When ordered SnS1.5Se0.5 (Imm2) (+2.4% [100] uniaxial strain) is calculated with GLLB-SC (remark: doubtful), the hole eff. mass (directional harmonic avg.) is 0.921 m₀. We ran r2SCAN on GaAl2N3 (P3m1) (remark: doubtful) and found that its hole eff. mass (directional harmonic avg.) is 0.585 m₀. When 2H-silicon carbide is calculated with r2SCAN, the hole eff. mass (directional harmonic avg.) is 0.703 m₀. When SiC (6H, P63mc) is measured, the hole mass is 1 m_e (p-type, Hall measurements). We ran r2SCAN+rVV10 on Bi3AsO7 (P-1) and found that its hole eff. mass (directional harmonic avg.) is 1.681 m₀. When PbCdSSe (P3m1) (-1% uniaxial strain along [11-20]) is calculated with PBE, the hole eff. mass (directional harmonic avg.) is 0.504 m₀, the elastic strain energy is 0.436 meV atom⁻¹ and the longitudinal stress in uniaxial tension (+) or compression (−) is -0.504 GPa. When AgHgAsS3 (Cc) is calculated with PW91, the hole eff. mass (directional harmonic avg.) is 1.149 m₀. When Hf3SnO8 (Fmm2) is calculated with PBEsol, the hole eff. mass (directional harmonic avg.) is 1.440 m₀. When ScInN2 (P4/mmm) (+1% uniaxial strain along [110], other dimensions held) is calculated with PBEsol (remark: doubtful), the hole eff. mass (directional harmonic avg.) is 0.520 m₀. When ordered Hf0.25Ti0.75O2 (Cm) (biaxial ε∥ = +3.6%, (001) plane) is calculated with PBE, the hole eff. mass (directional harmonic avg.) is 1.433 m₀. We ran PBE on Mg2Hg2S3Se (P3m1) (remark: doubtful: the gap is so narrow that the bands may be inverted) and found that its hole eff. mass (directional harmonic avg.) is 0.192 m₀. We ran SCAN on YScInAlO6 (R3) (remark: doubtful) and found that its hole eff. mass (directional harmonic avg.) is 1.698 m₀. We ran PBE on ordered In0.4Al0.6As (C2) (biaxial ε∥ = +1%, (001) plane) and found that its hole eff. mass (directional harmonic avg.) is 0.127 m₀, its elastic strain energy is 1.711 meV atom⁻¹ and its mean in-plane stress (negative in compression) is 1.057 GPa. When rock-salt RbCl (Fm-3m) is calculated with r2SCAN (remark: doubtful), the hole eff. mass (directional harmonic avg.) is 1.744 m₀. We ran PBE on sodium orthovanadate (Na3VO4) (I-42m) (remark: doubtful) and found that its hole eff. mass (directional harmonic avg.) is 7.029 m₀. We ran MS2 on WMo3S4Te4 (Pm) (biaxial ε∥ = +1.5%, (001) plane) and found that its hole eff. mass (directional harmonic avg.) is 1.039 m₀. When Ge3HfO8 (P2/m) is calculated with PBEsol, the hole eff. mass (directional harmonic avg.) is 1.536 m₀.